Ca2MgZn6 (#164) was studied in r2SCAN meta-GGA, where its bare intraband plasma frequency ħω_p equals 5.61 eV, its lowest bare plasma energy over all polarisations equals 5.05 eV, its lowest plasmon energy equals 11.18 eV, its −ε1/ε2 at 633 nm equals 2.0, its absorptance averaged over the solar spectrum in the opaque limit equals 19 % and its luminous transmittance of a 10 nm thick film equals 33 %.

Within r2SCAN meta-GGA, Y2PdCuGa4 (#38) is found to have a bare intraband plasma frequency ħω_p of 3.36 eV, a lowest bare plasma energy over all polarisations of 2.74 eV, a lowest plasmon energy of 14.06 eV, a −ε1/ε2 at 633 nm of 0.08, an absorptance averaged over the solar spectrum in the opaque limit of 44 % and a luminous transmittance of a 10 nm thick film of 23 %.

Pd3Au2Al2 (#12) was studied in r2SCAN meta-GGA, where its bare intraband plasma frequency ħω_p equals 6.27 eV, its lowest bare plasma energy over all polarisations equals 5.33 eV, its −ε1/ε2 at 633 nm equals 0.59, its absorptance averaged over the solar spectrum in the opaque limit equals 34 %, its luminous transmittance of a 10 nm thick film equals 34 % and its width of the hyperbolic region equals 0.00 eV.

Within r2SCAN meta-GGA, Ag12AlSn3 (#123) is found to have a bare intraband plasma frequency ħω_p of 7.20 eV, a lowest bare plasma energy over all polarisations of 6.67 eV, a −ε1/ε2 at 633 nm of 2.6, an absorptance averaged over the solar spectrum in the opaque limit of 20 %, a luminous transmittance of a 10 nm thick film of 42 % and a width of the hyperbolic region of 0.00 eV.